ωB97M-V//ωB97X-D3(BJ) predicts that gaseous ZnMe(NHMe) (name: methyl(methylamido)zinc) has a N 2p character of the orbital vacated on vertical ionization of 84 %, a H 1s character of the orbital vacated on vertical ionization of 10 % and a root-mean-square orbital radius r_rms of the electron removed by vertical ionization of 1.4 Å.
ωB97M-V//ωB97X-D3(BJ) gives gaseous AlMe2(NMe2) (name: (dimethylamido)dimethylaluminium) a N 2p character of the orbital vacated on vertical ionization of 71 %, a H 1s character of the orbital vacated on vertical ionization of 19 %, an Al 3p character of the orbital vacated on vertical ionization of 5 % and a root-mean-square orbital radius r_rms of the electron removed by vertical ionization of 1.5 Å.
ωB97M-V//ωB97X-D3(BJ) gives gaseous NbF4(NCO) (name: tetrafluoro(isocyanato)niobium) a N 2p character of the orbital vacated on vertical ionization of 55 %, an O 2p character of the orbital vacated on vertical ionization of 31 %, a F 2p character of the orbital vacated on vertical ionization of 8 % and a root-mean-square orbital radius r_rms of the electron removed by vertical ionization of 1.7 Å.
ωB97M-V//ωB97X-D3(BJ) predicts that gaseous SiH2=NH (name: silanimine) has a N 2p character of the orbital vacated on vertical ionization of 79 %, a H 1s character of the orbital vacated on vertical ionization of 10 %, a N 2s character of the orbital vacated on vertical ionization of 7 % and a root-mean-square orbital radius r_rms of the electron removed by vertical ionization of 1.3 Å.
ωB97M-V//ωB97X-D3(BJ) gives gaseous SiF(NMe2)3 (name: tris(dimethylamino)fluorosilane) a N 2p character of the orbital vacated on vertical ionization of 71 %, a H 1s character of the orbital vacated on vertical ionization of 18 %, a C 2p character of the orbital vacated on vertical ionization of 4 % and a root-mean-square orbital radius r_rms of the electron removed by vertical ionization of 1.5 Å.
ωB97M-V//ωB97X-D3(BJ) predicts that gaseous HfF(NMe2)3 (name: tris(dimethylamido)fluorohafnium) has a N 2p character of the orbital vacated on vertical ionization of 69 %, a H 1s character of the orbital vacated on vertical ionization of 18 %, a Hf 5d character of the orbital vacated on vertical ionization of 7 % and a root-mean-square orbital radius r_rms of the electron removed by vertical ionization of 1.6 Å.
ωB97M-V//ωB97X-D3(BJ) predicts that gaseous SnH3(NH2) (name: amidotrihydridotin) has a N 2p character of the orbital vacated on vertical ionization of 82 %, a H 1s character of the orbital vacated on vertical ionization of 12 % and a root-mean-square orbital radius r_rms of the electron removed by vertical ionization of 1.5 Å.
ωB97M-V//ωB97X-D3(BJ) predicts that gaseous pyridine has a N 2p character of the orbital vacated on vertical ionization of 66 %, a C 2p character of the orbital vacated on vertical ionization of 14 %, a N 2s character of the orbital vacated on vertical ionization of 10 %, a H 1s character of the orbital vacated on vertical ionization of 7 % and a root-mean-square orbital radius r_rms of the electron removed by vertical ionization of 1.4 Å.
ωB97M-V//ωB97X-D3(BJ) predicts that gaseous CH2FCN (name: fluoroacetonitrile) has a N 2p character of the orbital vacated on vertical ionization of 44 %, a C 2p character of the orbital vacated on vertical ionization of 35 %, a H 1s character of the orbital vacated on vertical ionization of 11 %, a F 2p character of the orbital vacated on vertical ionization of 7 % and a root-mean-square orbital radius r_rms of the electron removed by vertical ionization of 1.6 Å.
ωB97M-V//ωB97X-D3(BJ) gives gaseous GaH2(NEtMe) (name: (ethylmethylamido)dihydridogallium) a N 2p character of the orbital vacated on vertical ionization of 69 %, a H 1s character of the orbital vacated on vertical ionization of 13 %, a Ga 4p character of the orbital vacated on vertical ionization of 8 %, a C 2p character of the orbital vacated on vertical ionization of 7 % and a root-mean-square orbital radius r_rms of the electron removed by vertical ionization of 1.5 Å.
ωB97M-V//ωB97X-D3(BJ) gives gaseous pyrrolidine a N 2p character of the orbital vacated on vertical ionization of 71 %, a C 2p character of the orbital vacated on vertical ionization of 14 %, a H 1s character of the orbital vacated on vertical ionization of 6 %, a N 2s character of the orbital vacated on vertical ionization of 5 % and a root-mean-square orbital radius r_rms of the electron removed by vertical ionization of 1.4 Å.
ωB97M-V//ωB97X-D3(BJ) predicts that gaseous GeCl2(NMe2)2 (name: dichlorobis(dimethylamino)germane) has a N 2p character of the orbital vacated on vertical ionization of 70 %, a H 1s character of the orbital vacated on vertical ionization of 17 %, a Cl 3p character of the orbital vacated on vertical ionization of 5 %, a C 2p character of the orbital vacated on vertical ionization of 4 % and a root-mean-square orbital radius r_rms of the electron removed by vertical ionization of 1.8 Å.
ωB97M-V//ωB97X-D3(BJ) gives gaseous LaCl2(NHMe) (name: dichloro(methylamido)lanthanum) a N 2p character of the orbital vacated on vertical ionization of 75 %, a H 1s character of the orbital vacated on vertical ionization of 10 %, a La 5d character of the orbital vacated on vertical ionization of 9 % and a root-mean-square orbital radius r_rms of the electron removed by vertical ionization of 1.4 Å.
ωB97M-V//ωB97X-D3(BJ) predicts that gaseous InH2(NEt2) (name: (diethylamido)dihydridoindium) has a N 2p character of the orbital vacated on vertical ionization of 71 %, a H 1s character of the orbital vacated on vertical ionization of 13 %, an In 5p character of the orbital vacated on vertical ionization of 7 %, a C 2p character of the orbital vacated on vertical ionization of 6 % and a root-mean-square orbital radius r_rms of the electron removed by vertical ionization of 1.6 Å.
ωB97M-V//ωB97X-D3(BJ) predicts that gaseous Sc(NCO)3 (name: tris(isocyanato)scandium) has a N 2p character of the orbital vacated on vertical ionization of 62 %, an O 2p character of the orbital vacated on vertical ionization of 33 % and a root-mean-square orbital radius r_rms of the electron removed by vertical ionization of 3.1 Å.
ωB97M-V//ωB97X-D3(BJ) predicts that gaseous Zn(NHMe)2 (name: bis(methylamido)zinc) has a N 2p character of the orbital vacated on vertical ionization of 83 %, a H 1s character of the orbital vacated on vertical ionization of 11 % and a root-mean-square orbital radius r_rms of the electron removed by vertical ionization of 1.4 Å.
ωB97M-V//ωB97X-D3(BJ) predicts that gaseous MnCp(NH2) (name: amido(cyclopentadienyl)manganese) has a N 2p character of the orbital vacated on vertical ionization of 46 %, a C 2p character of the orbital vacated on vertical ionization of 35 %, a Mn 3d character of the orbital vacated on vertical ionization of 18 % and a root-mean-square orbital radius r_rms of the electron removed by vertical ionization of 2.2 Å.
ωB97M-V//ωB97X-D3(BJ) gives gaseous NEt2 (name: diethylaminyl radical) a N 2p character of the orbital vacated on vertical ionization of 73 %, a H 1s character of the orbital vacated on vertical ionization of 22 %, a C 2p character of the orbital vacated on vertical ionization of 4 % and a root-mean-square orbital radius r_rms of the electron removed by vertical ionization of 1.4 Å.
ωB97M-V//ωB97X-D3(BJ) gives gaseous Mo(NtBu)2Cl2 (name: bis(tert-butylimido)dichloromolybdenum) a N 2p character of the orbital vacated on vertical ionization of 68 %, a C 2p character of the orbital vacated on vertical ionization of 12 %, a Cl 3p character of the orbital vacated on vertical ionization of 7 %, a Mo 4d character of the orbital vacated on vertical ionization of 6 % and a root-mean-square orbital radius r_rms of the electron removed by vertical ionization of 2.2 Å.
ωB97M-V//ωB97X-D3(BJ) predicts that gaseous pyridazine has a N 2p character of the orbital vacated on vertical ionization of 68 %, a N 2s character of the orbital vacated on vertical ionization of 16 %, a C 2p character of the orbital vacated on vertical ionization of 10 % and a root-mean-square orbital radius r_rms of the electron removed by vertical ionization of 1.4 Å.
ωB97M-V//ωB97X-D3(BJ) gives gaseous Ru(tBu-dad) (name: (1,4-di-tert-butyl-1,4-diazabutadiene)ruthenium) (remark: a ground state's spin is unsure; spin-contaminated) a N 2p character of the orbital vacated on vertical ionization of 50 %, a C 2p character of the orbital vacated on vertical ionization of 33 %, a Ru 4d character of the orbital vacated on vertical ionization of 9 %, a vacated-MO fraction outside the free atoms' occupied AO shells (vertical ionization) of 6 % and a root-mean-square orbital radius r_rms of the electron removed by vertical ionization of 2.0 Å.